Q: What does LDA give for tetragonal Al2AsBi(110) [I-42d] (8.5 Å film)?
A: The electron affinity is 4.2 eV.

Q: What does HSE06 give for the (110) surface of cubic Rb3Bi [Fm-3m] (9.5 Å film)?
A: The computed band gap is 0.2 eV.

Task: estimate the r2SCAN+rVV10 result for Cs2NaFeCl6 double perovskite(110) (14.5 Å film) (remark: doubtful: it includes the strain energy of another functional's geometry).
Answer: surface energy 0.3 J/m²

Task: estimate the PBE0-1/3 result for Sn3GeSi10 [R3m].
Answer: computed widest gap near the Fermi level 1.636 eV and computed gap between filled and empty levels 1.636 eV